First-principles data

Q: What does DFT (r2SCAN) give for B on Si's site next to N on Si's site in diamond cubic Si (Fd-3m) (charge 0, C3v symmetry, atom: the defect's B, with 3 Si as neighbours)?
A: The Einstein frequency along the stiffest axis (all other atoms fixed) is 631 1/cm, the Einstein-oscillator wavenumber ν̃_E for one atom vibrating along its second-stiffest axis in an otherwise rigid lattice is 629 1/cm and the lowest vibrational wavenumber from the single-atom partial Hessian (all other atoms frozen) is 368 1/cm.

Task: estimate the PBEsol at r2SCAN's lattice result for Ge on Si's site next to interstitial O in α-quartz SiO2 (P3221) (charge -2, C1 symmetry, atom: the defect's O, with 1 Si and 1 Ge as neighbours).
Answer: Einstein frequency along the stiffest axis (all other atoms fixed) 713 1/cm

Q: What does DFT (r2SCAN) give for the ($\mathrm{Cl_{C}}$–$\mathrm{B_{C}}$) defect complex in 4H-SiC (4H polytype, charge 0, C1 symmetry, atom: the defect's B, with 4 Si as neighbours)?
A: The Einstein frequency along the stiffest axis (all other atoms fixed) is 885 1/cm, the Einstein-oscillator wavenumber ν̃_E for one atom vibrating along its second-stiffest axis in an otherwise rigid lattice is 821 1/cm and the lowest vibrational wavenumber from the single-atom partial Hessian (all other atoms frozen) is 749 1/cm.